First-principles data

## (01-12) KSc2AsS2 surface (#164)
r2SCAN+rVV10 results
ionization potential (IP): 4.10 eV

## (010) TlPO2F2 surface (#63)
r2SCAN+rVV10 results
ionization potential (IP): 7.17 eV